According to r²SCAN, a (101)-oriented surface of Hf3Zn2 intermetallic (P4/mmm, #123) (12.7 Å film) has a density of states N(E) averaged over approximately EF ± 0.2 eV of 0.754 states/eV per atom. According to SevenNet-l3i5 (machine-learned potential), the neutral Ge vacancy (next to 4 Si) in Si5Ge2Sn3 (Imm2, #44) (30-atom cell, from the pure elements) has a defect formation enthalpy ΔHf of 2.6 eV. According to SOGGA, a (10-10)-oriented surface of Ti2Ni3Cu3 intermetallic (R32, #155) (5.9 Å film) (remark: doubtful: it includes the strain energy of another functional's geometry) has an E_surf of 2.4 J m⁻². At the HSE06 level, the (010) surface of Sr2ZrO4 (Pbam) (15.3 Å film) shows an IP of 5.2 eV. According to GAM, K2TeSe3 (P2_1/c, #14) has a theoretical Eg of 1.9 eV. At the rev-vdW-DF2 level, TaCl3Br (C2/m, #12) shows a bulk modulus B0 of 19 GPa. At the HSE06 level, Br substituting for S in 2H-NbS2 (P63/mmc) (25% Br) shows a density of states N(E) averaged over approximately EF ± 0.4 eV of 0.365 states/eV per atom. At the DD-r2SCANH level, Ni substituting for Sc (site 1 of 2) in Y3ScO6 (R-3) (1 in 4) shows a theoretical energy of the lowest unoccupied state relative to the highest occupied state of 0.000 eV, a net spin magnetic moment per cell of 1 μB and a highest spin magnetic moment among all atomic sites of 1.409 μB. According to HISS, a (010) thin film of calcium lead telluride (CaPb2Te3) (about 10 Å thick, with Ba for the outermost Ca) has a theoretical Eg of 1.6 eV. According to LDA, Se-site Sb in AlCuSeTe (I2_12_12_1, #24) (1 in 8) has an energy of substitution of 1.7 eV. According to GGA-PBEsol, a (110)-oriented surface of Zr3Co2Ga4 intermetallic (C2/m, #12) (14.9 Å film) has an electron work function of 4.0 eV. At the r²SCAN level, AgGa7 intermetallic (Fm-3m, #225) (remark: doubtful) shows a density of states N(E) averaged over approximately EF ± 0.4 eV of 0.363 states/eV per atom. According to MACE-MPA-0 (machine-learned potential), neutral Se on the S site (site 2 of 2) in Hf4S2Se5Te (P3m1, #156) (48-atom cell, from the pure elements) (remark: doubtful: it includes the strain energy of another functional's geometry) has a defect formation enthalpy ΔHf of 0.3 eV. At the r²SCAN level, the neutral N vacancy in manganese nitride (Mn6N) (C2/m, #12) (28-atom cell) shows an average outward movement of the atoms coordinating the defect site of -0.088 angstrom and a displacement d_max of the most displaced host atom of 0.109 angstrom. At the r²SCAN level, a neutral Zr interstitial in HfZr3Ti4N4 (Pm) (24-atom cell) shows a displacement d_max of the most displaced host atom of 2.534 angstrom. At the r²SCAN level, the neutral Mg vacancy in Mg4Bi3 intermetallic (I-43d, #220) (28-atom cell, Bi-rich) shows a defect formation enthalpy ΔHf of 0.8 eV. According to HLE17, cadmium mercury oxide (Cd2HgO3) (Imm2, #44) has a directional harmonic mean hole mass ⟨1/mh*⟩⁻¹ of 0.275 m₀. According to r²SCAN, a (100)-oriented surface of Ti4NbGa3 intermetallic (I4/mcm, #140) (10.1 Å film) has an E_surf of 2.1 J m⁻². At the SevenNet-l3i5+D3(BJ) (machine-learned potential) level, the neutral O vacancy in UCs2O2Cl4 (C2/m, #12) (36-atom cell, from the pure elements) shows a defect formation enthalpy ΔHf of 3.6 eV. According to r²SCAN, In-site vanadium (4-fold site) in Pt3In7 intermetallic (Im-3m, #229) (1 in 28) has a lattice constant a of 9.488 angstrom, a mean dopant–neighbour distance over the 4 closest atoms of 2.801 angstrom and a change in cell volume per atom of -0.494 %. At the r²SCAN level, N-site C (next to 1 Ti and 5 Zr) in zirconium titanium nitride (Zr3TiN4) (P-1, #2) (1 in 16) shows a density of states N(E) averaged over approximately EF ± 0.4 eV of 0.368 states/eV per atom. According to BEEF-vdW, a (101)-oriented surface of Ba9Ga4 intermetallic (I4/m, #87) (10.4 Å film) (remark: doubtful: it includes the strain energy of another functional's geometry) has an E_surf of 0.3 J m⁻². According to r²SCAN, TiRh intermetallic (P4/mmm, #123) has a density of states N(E) averaged over approximately EF ± 0.4 eV of 1.099 states/eV per atom. At the PET-MAD-S 1.6 (machine-learned potential) level, Hf5Ti3Zn2 intermetallic (Amm2, #38) shows a bulk modulus B0 of 96 GPa.